Simulation summary

Q: What does LDA give for Cd substituting for Al (next to 8 Al and 2 Ga) in AlGa in Amm2 (1 in 15) (remark: doubtful: it includes the strain energy of another functional's geometry)?
A: The energy of substitution is 0.29 eV.

Task: estimate the PET-MAD-S 1.6 (machine-learned potential) result for an Ag dopant on a Ti site in δ′-dititanium nitride in I4_1/amd (1 in every 20 substituted).
Answer: energy of substitution 3.67 eV

Q: What does PBEsol give for a Ca dopant on a Mg site (site 2 of 3) in SrMg9Y2 in C2/m (1 in every 27 substituted)?
A: The energy of substitution is 0.44 eV.

Task: estimate the MACE-MPA-0 (machine-learned potential) result for an In dopant on a Ge site in Sc4GeTe3 in Cmmm (1 in every 4 substituted).
Answer: energy of substitution 1.62 eV

Task: estimate the PET-OMAD-S (machine-learned potential) result for a Cu dopant on a Hg site in zinc blende mercury selenide in F-43m (1 in every 16 substituted).
Answer: energy of substitution 0.43 eV

Task: estimate the PBEsol result for Ta substituting for Nb in Nb2MoNi in P4/mmm (1 in 16) (remark: doubtful: the result may have an error that comes from the set-up or the analysis).
Answer: energy of substitution -0.21 eV

Q: What does r2SCAN give for a Cd dopant on an Al site in Fe2AlB2 in P4/mbm (1 in every 6 substituted)?
A: The energy of substitution is 3.34 eV.

Q: What does HSE06 give for a Ni dopant on an In site in K2NaInBr4 in P2/m (1 in every 4 substituted)?
A: The energy of substitution is 0.87 eV.

Q: What does SevenNet-l3i5 (machine-learned potential) give for an Al dopant on a Zn site in Mg3Y3AgCuZn in P3 (1 in every 6 substituted)?
A: The energy of substitution is -0.23 eV.

Q: What does LDA give for a Sb dopant on a Si site (site 1 of 4) in ordered Hf0.5Ti0.5WSi2 in Pm (1 in every 16 substituted) (remark: doubtful: it includes the strain energy of another functional's geometry)?
A: The energy of substitution is 2.59 eV.

Q: What does SG4 give for an Au dopant on an Ag site in AgIn in P6/mmm (1 in every 18 substituted) (remark: doubtful: it includes the strain energy of another functional's geometry)?
A: The energy of substitution is -0.32 eV.

Q: What does AM05 give for a N dopant on an O site (site 2 of 3) in Sr2TiPbO6 in P2_1/c (1 in every 24 substituted) (remark: doubtful: it includes the strain energy of another functional's geometry)?
A: The energy of substitution is 4.76 eV.

Q: What does HSE06 give for a Zn dopant on a Pt site in TaPt in Pmma (1 in every 16 substituted) (remark: doubtful: it includes the strain energy of another functional's geometry)?
A: The energy of substitution is 1.64 eV.

Task: estimate the r2SCAN result for a Ni dopant on a Ru site in YRuP in P-62m (1 in every 9 substituted).
Answer: energy of substitution 0.48 eV

Q: What does r²SCAN+rVV10 give for Sc substituting for Zr in ZrMoSi4C6 in Pmm2 (1 in 4)?
A: The energy of substitution is -0.18 eV.

Task: estimate the r2SCAN result for a Sn dopant on a Ga site in Ta2GaC MAX phase (1 in every 8 substituted).
Answer: energy of substitution 0.85 eV

Task: estimate the r²SCAN+D4 result for a Cu dopant on a Zn site in RbNaZnS2 in C2/c (1 in every 6 substituted).
Answer: energy of substitution 1.92 eV

Task: estimate the r²SCAN+D3(BJ) result for Te substituting for Se in LiAgGa2Se4 in I-4 (1 in 20).
Answer: energy of substitution 0.64 eV

Q: What does PET-OMat-S (machine-learned potential) give for a Hg dopant on an Al site (next to 3 Ir, 2 Ni and 3 Rh) in IrRhNiAl3 in P3m1 (1 in every 18 substituted)?
A: The energy of substitution is 2.98 eV.

Task: estimate the HSE06 result for a Ba dopant on a Sr site (9-fold site) in Sr5Ag2In in Fmmm (1 in every 20 substituted).
Answer: energy of substitution 0.08 eV

Q: What does r²SCAN+rVV10 give for Au substituting for Ni (11-fold site) in VNi in Pnma (1 in 16)?
A: The energy of substitution is 0.89 eV.

Task: estimate the r2SCAN result for a Sr dopant on a Gd site in gadolinium titanate (Gd2Ti2O7) in Fd-3m (1 in every 8 substituted).
Answer: energy of substitution 3.88 eV

Task: estimate the PBEsol result for a Cu dopant on a Pd site (site 3 of 3) in PtPd5GeSi2 in Amm2 (1 in every 20 substituted).
Answer: energy of substitution 0.70 eV

Task: estimate the r2SCAN result for a N dopant on an O site (site 8 of 8) in ordered Mg0.25Zn0.75WO4 in P2 (1 in every 32 substituted).
Answer: energy of substitution 4.92 eV